DFT-PBEsol gives Ga2AlP2As (I-4m2) a C13 of 58.33 GPa, a C33 of 122.1 GPa, a C44 of 60.12 GPa, a polycrystalline Poisson's ratio ν (Hill average) of 0.254, an empirically predicted hardness HV of 7.134 GPa and a longitudinal sound velocity vl (polycrystalline) of 5.994 km/s. DFT (r2SCAN) predicts that L10 PdHg has a C13 of 119.9 GPa, a C33 of 151.6 GPa, a C44 of 50.42 GPa, a polycrystalline Poisson's ratio ν (Hill average) of 0.383, a longitudinal sound velocity vl (polycrystalline) of 3.466 km/s and a transverse acoustic velocity vT in polycrystalline form of 1.507 km/s. DFT-PBEsol gives TaNbC2 (P-6m2) a C13 of 151.8 GPa, a C33 of 740.3 GPa, a C44 of 64.94 GPa, a Drude plasma energy ħω_p averaged over directions of 5.397 eV, an in-plane Drude plasma frequency of 5.744 eV and a ħω_p,c of 4.624 eV. DFT-PBEsol gives Ta2WCu (P4/mmm) a C13 of 163.7 GPa, a C33 of 310.9 GPa, a C44 of 68.63 GPa, a Drude plasma energy ħω_p averaged over directions of 5.025 eV, an in-plane Drude plasma frequency of 4.791 eV and a ħω_p,c of 5.464 eV. DFT-PBEsol predicts that beta-Li3N has a C13 of 16.87 GPa, a C33 of 180.5 GPa, a C44 of 43.84 GPa, a polycrystalline Poisson's ratio ν (Hill average) of 0.218, a longitudinal sound velocity vl (polycrystalline) of 8.782 km/s and a transverse acoustic velocity vT in polycrystalline form of 5.276 km/s. DFT-PBEsol predicts that wurtzite AlAs (P63mc) has a C13 of 36.38 GPa, a C33 of 147.4 GPa, a C44 of 31.12 GPa, a polycrystalline Poisson's ratio ν (Hill average) of 0.275, an empirically predicted hardness HV of 5.768 GPa and a longitudinal sound velocity vl (polycrystalline) of 5.775 km/s. As measured, AlAs (F-43m) has a Poisson's ratio of 0.27 and a longitudinal speed of sound of 5.7 km/s (approximate, derived from GaAs/AlAs superlattice line frequencies with elastic model, along growth axis, Raman folded acoustic phonons). As measured, AlAs (zincblende, F-43m) has a Vickers hardness of 5 GPa. DFT-PBEsol gives VTaCN (P-6m2) a C13 of 108.7 GPa, a C33 of 671.0 GPa, a C44 of 126.0 GPa, a polycrystalline Poisson's ratio ν (Hill average) of 0.332, a longitudinal sound velocity vl (polycrystalline) of 6.642 km/s and a transverse acoustic velocity vT in polycrystalline form of 3.332 km/s. DFT-PBEsol predicts that TaVN (P3m1) has a C13 of 178.0 GPa, a C33 of 458.4 GPa, a C44 of 115.2 GPa, a Drude plasma energy ħω_p averaged over directions of 5.105 eV, an in-plane Drude plasma frequency of 4.931 eV and a ħω_p,c of 5.436 eV.